{"formula": "clean Ge-terminated Si(001)-(2×1)", "case": "reaction Pb (adatom) + Ge (top layer) → Pb (top layer) + Ge (adatom) (an adatom's exchange into the top layer), in-plane supercell area 2.36 nm²", "xc": "r2SCAN+rVV10", "remark": "not checked against measurements; a spin crossing wasn't calculated; a structure isn't fully relaxed; its electronic state is in doubt", "energy barrier [eV]": 1.43, "reverse activation barrier Ea(rev) [eV]": 0.67}
{"formula": "fluorinated β-Ga2O3(010), with 2.9 terminal F and 8.7 bridging F per nm²", "case": "etch step HBr(g) → Br (on 1 Ga) + H (on 1 O) (HBr splitting its H-Br bond, starting over Ga and O), 1.37 nm² cell", "xc": "HSE06-D3(BJ)//r2SCAN+rVV10", "remark": "not checked against measurements; the surface is metastable, as it has a lower form", "barrier height ΔE‡ above the adsorbed pre-reaction complex [eV]": 0.51, "transition-state energy relative to the separated reactants [eV]": -0.17, "backward barrier [eV]": 0.62}
{"formula": "Ru(0001)-(2×2)-O (0.25 ML, hcp sites)", "case": "reaction Ru(EtCp)2 → Ru(EtCp)* + EtCp* (Ru(EtCp)2 = bis(ethylcyclopentadienyl)ruthenium), in-plane cell area 1.01 nm²", "xc": "r2SCAN+rVV10", "remark": "this method missed its lab check on barriers; a structure isn't fully relaxed; crowded by its periodic images; the saddle may be that of another motion", "barrier height measured from the adsorbed state [eV]": 1.81}
{"formula": "H-terminated 4H-SiC(0001) (one H per surface Si atom)", "case": "reaction Si-H* + MoO2Cl2 → Si-MoO2Cl* + HCl, in-plane cell area 0.98 nm²", "xc": "r2SCAN+rVV10", "remark": "this method missed its lab check on barriers; a lower path may exist; on the hexagonally stacked one of this polytype's two terraces", "barrier height measured from the adsorbed state [eV]": 2.64, "transition-state energy relative to the separated reactants [eV]": 2.34}
{"formula": "model Ru native oxide: disordered RuO2 overlayer on Ru(0001), 3.8 OH per nm²", "case": "reaction O-H* + HfCl4 → O-HfCl3* + HCl, in-plane cell area 1.57 nm²", "xc": "rev-vdW-DF2//r2SCAN+rVV10", "remark": "r2SCAN+rVV10 missed its lab check on barriers; a structure isn't fully relaxed; includes a change of the surface's moments; its electronic state is in doubt; one patch of a glass that a learned potential made", "barrier height measured from the adsorbed state [eV]": 0.98}
{"formula": "Ge(100)-(2×1) with OH-Ge-Ge-H dimers, all oriented the same way along the row", "case": "reaction O-H* + MoO2Cl2 → O-MoO2Cl* + HCl (first ligand exchange), in-plane supercell area 1.28 nm²", "xc": "r2SCAN+rVV10", "remark": "this method missed its lab check on barriers", "ΔE‡ (from the adsorbed state) [eV]": 0.68, "transition-state energy relative to the separated reactants [eV]": -0.50, "energy barrier of the reverse surface reaction, from adsorbed products [eV]": 0.15, "overall reaction barrier, maximum energy rise from any state to a subsequent state, including product desorption [eV]": 0.77}
{"formula": "Si(110), with one H on each top Si atom", "case": "etch step (*Si)(*SiH)SiF2 + H2O(g) → (*Si)SiF2(OH) + *SiH2 (H2O breaking the Si-Si chain bond; once the site has reacted with 1 HF), 1.25 nm² cell", "xc": "ωB97M-V//r2SCAN+rVV10", "remark": "r2SCAN+rVV10 missed its lab check on barriers", "barrier height measured from the adsorbed state [eV]": 1.49, "transition-state energy relative to the separated reactants [eV]": 1.26, "barrier height for the reverse reaction [eV]": 1.44}
{"formula": "Si0.5Ge0.5(100)-2×1 capped with one F per dimer atom", "case": "etch step (*Si)GeF3 + *Si-F → *Si + *Si + GeF4(g) (GeF4 leaving, with a neighbour's F; once the site has reacted with 2 F2), Ge site, starting bonds (Å): F 1.70, F 1.74, F 1.75, Si 2.38, cell 1.22 nm²", "xc": "rev-vdW-DF2//r2SCAN+rVV10", "remark": "r2SCAN+rVV10 missed its lab check on barriers; a higher saddle may lie on the way; a lower path may exist; one random arrangement of the alloy; other bonds change too; the saddle covers only a later part of the step", "reaction barrier [eV]": 2.26, "overall activation energy with desorption included, taken as the largest climb from any state to a later one [eV]": 2.26}
{"formula": "hydrogen-terminated GaN(0001) surface", "case": "reaction SiH4(g) + H* → SiH3* + H2(g) (exchange with a surface group; the molecule's Si atom gives one of its own H atoms to the leaving group, and takes the surface's) at a surface Ga atom, three out of four top-layer atoms carry H, 1.05 nm² simulation cell", "xc": "rev-vdW-DF2//r2SCAN+rVV10", "remark": "not checked against measurements; the saddle covers only part of the step", "ΔE‡ (from the adsorbed state) [eV]": 1.02, "transition-state energy relative to the separated reactants [eV]": 0.48, "energy barrier of the reverse surface reaction, from adsorbed products [eV]": 0.83}
{"formula": "amorphous Si3N4 with 4.3×10¹⁴ cm⁻² NH2 and 4.3×10¹⁴ cm⁻² NH", "case": "reaction [C5H7O2]* + Hf(OiPr)4 → OiPr* + [C5H7O2]Hf(OiPr)3 (Hf(OiPr)4 = tetraisopropoxohafnium) at a full inhibitor layer of acetylacetone (enol) (bound by Hacac + NH2* → C5H7O2* + NH3; 3.4 per nm²), less one molecule per cell,, in-plane cell area 1.16 nm²", "xc": "r2SCAN+rVV10", "remark": "not checked against measurements; crowded by its periodic images; its edge-sharing tetrahedra may be unusually reactive; one patch of a glass that a learned potential made; the slab has a lower form", "barrier height measured from the adsorbed state [eV]": 2.99}
{"formula": "Cu(111) (clean surface)", "case": "reaction AlEt3 → C6H14Al* + H* (by C-H scission; AlEt3 = triethylaluminium), in-plane cell area 0.88 nm²", "xc": "r2SCAN+rVV10", "remark": "this method missed its lab check on barriers; crowded by its periodic images", "barrier height measured from the adsorbed state [eV]": 0.97, "transition-state energy relative to the separated reactants [eV]": -0.47}
{"formula": "amorphous Si2N2O with 1.7 × 10¹⁴ NH2/cm², 3.4 × 10¹⁴ OH/cm² and 3.4 × 10¹⁴ NH/cm²", "case": "etch step (*NH)2(*O)SiF + HF(g) → (*NH)2SiF2 + *OH (HF breaking the Si-O back bond), site: Si, initial bonds (Å): F 1.59, O 1.64, N 1.69, N 1.71, bond broken: 1.64 Å, cell area: 1.18 nm²", "xc": "rev-vdW-DF2//r2SCAN+rVV10", "remark": "r2SCAN+rVV10 missed its lab check on barriers; its edge-sharing tetrahedra may be unusually reactive; one patch of a glass that a learned potential made; one site of one small amorphous model; the surface is metastable, as it has a lower form", "barrier height ΔE‡ above the adsorbed pre-reaction complex [eV]": 1.28, "transition-state energy relative to the separated reactants [eV]": 0.86, "backward barrier [eV]": 1.49}